First-principles data

Calculations on Bi7AsTe4 in P3m1 with revPBE+D3(BJ) yield a D(E) averaged from about 0.4 eV below to about 0.4 eV above E_F of 0.469 states/eV per atom. Calculations on Hf3NbS8 in P2/m with DFT (LDA) yield a D(E) averaged from about 0.4 eV below to about 0.4 eV above E_F of 0.254 states/eV per atom. With DFT-PBE, we obtain for Ti3Pt2CuAl6 in Imm2 (+1% (010) biaxial strain) a D(E) averaged from about 0.4 eV below to about 0.4 eV above E_F of 0.519 states/eV per atom. With LDA (VWN), we obtain for Ag5CuSn6 in P-3m1 (-1% (0001) biaxial strain) a D(E) averaged from about 0.4 eV below to about 0.4 eV above E_F of 0.334 states/eV per atom. With DFT-PBEsol, we obtain for Cd6Mg2S3Se5 in R3m (remark: doubtful) a D(E) averaged from about 0.4 eV below to about 0.4 eV above E_F of 0.083 states/eV per atom. Calculations on La2Ni8AlGa in P-6m2 with DFT-r2SCAN (remark: doubtful: the average over energy may be far from the value at the Fermi level itself, and can even change the other way) yield a D(E) averaged from about 0.4 eV below to about 0.4 eV above E_F of 0.663 states/eV per atom. Calculations on Ti2TaVS8 in Cmm2 (+1% (100) biaxial strain) with DFT-PBE yield a D(E) averaged from about 0.4 eV below to about 0.4 eV above E_F of 0.445 states/eV per atom, a spin polarization near the Fermi level of 44.47 % and a largest atomic spin magnetic moment of 1.482 Bohr magnetons. With DFT-PBEsol, we obtain for Zr3TiPt4Si4 in Pm (+2% biaxial strain in the (001) plane, other dimensions held) (remark: doubtful: the average over energy may be far from the value at the Fermi level itself, and can even change the other way) a D(E) averaged from about 0.4 eV below to about 0.4 eV above E_F of 0.368 states/eV per atom. With DFT-PBE, we obtain for BiInH6 in P4/mmm (P4/mmm order with 67% unlike pairs) a D(E) averaged from about 0.4 eV below to about 0.4 eV above E_F of 0.120 states/eV per atom. Calculations on RuIrCu6Al8 in Cmmm (+1% [100] uniaxial strain, lateral dimensions fixed) with revPBE yield a D(E) averaged from about 0.4 eV below to about 0.4 eV above E_F of 0.308 states/eV per atom, an elastic strain energy of 0.821 meV per atom and a tension-positive uniaxial stress of 1.747 GPa. Calculations on NbW3S4Se4 in Pm with r2SCAN+D3(BJ) yield a D(E) averaged from about 0.4 eV below to about 0.4 eV above E_F of 0.231 states/eV per atom. Calculations on ReSeO6 in P6/mmm with DFT-PBE (remark: doubtful) yield a D(E) averaged from about 0.4 eV below to about 0.4 eV above E_F of 0.192 states/eV per atom.